{"compound": "amorphous InGaZnO4 (cooled at 270 K/ps)", "system": "Zn atom (bonded to 4 O; 2.62 Å from the defect) at interstitial H (charge +1; as a hydroxyl; nearest metals Ga at 2.4 Å, Zn at 2.5 Å, Zn at 2.6 Å, In at 2.9 Å and Zn at 2.9 Å)", "method": "DFT-r2SCAN", "remark": "not checked against measurements; a learned potential made the glass; includes a lasting rearrangement of the glass; without the cell's charged background, about 0.2 eV higher per unit of positive charge; with the core hole its sign may differ", "ΔE_B(Zn 1s, initial state) with respect to the pristine-film Zn average [eV]": 0.23, "ΔE_B(Zn 1s, initial state) with respect to the same site in the defect-free cell [eV]": 0.00}
{"compound": "indium zinc oxide (amorphous, 1 In per 3 Zn)", "system": "Zn atom (bonded to 3 O; to 4 O without the defect; 2.70 Å from the defect) at interstitial H (charge -1; as a hydroxyl; nearest metals Zn at 2.3 Å, Zn at 2.4 Å, In at 2.7 Å, Zn at 2.7 Å and Zn at 2.8 Å)", "method": "DFT-r2SCAN", "remark": "not checked against measurements; a learned potential made the glass; it may ionize in a larger cell; metals trap two of the electrons, and in HSE06 such forms are almost never as stable as charge +1; without the cell's charged background, about 0.2 eV higher per unit of positive charge; with the core hole its sign may differ", "ΔE_B(Zn 1s, initial state) with respect to the pristine-film Zn average [eV]": 0.77, "ΔE_B(Zn 1s, initial state) with respect to the same site in the defect-free cell [eV]": 0.69}